VSi28C3 (I-43m) / B3LYP / maximum local magnetic moment 2.11 μ_B / magnetisation μ0M 0.05 T / magnetic energy difference ΔE = E_other − EFM (lowest-energy other order) 24 meV per magnetic atom
Sb3AsTe6 (P21/m) / HSE06+D3 / theoretical minimum direct band gap 0.46 eV / theoretical band-gap energy (incl. SOC) 0.26 eV / density 6.51 g/cc / signed distance to the hull of all other phases (positive above) 66 meV per atom
LaIr2Al9 (I41/amd, No. 141) / DFT (r2SCAN) / V/N 16.7 Å³/atom
cubic SrTiO3 / r²SCAN+rVV10 / vertical energy gap from the conduction band edge to the next band up 0.00 eV / minimum energy spacing between the highest and second-highest valence bands near the band edge 0.00 eV / effective hole mass mh* along the direction of smallest mass 1.81 m0 / largest principal effective mass of holes 1.82 m0 / abs(Ev↑ − Ev↓) 0.00 eV / vertical energy spacing from the valence band edge to the next band below 0.00 eV